Q: What does HSE06 give for lithium digermanate (Li2Ge2O5) (Ccc2, #37)?
A: The theoretical E_gap is 5.36 eV.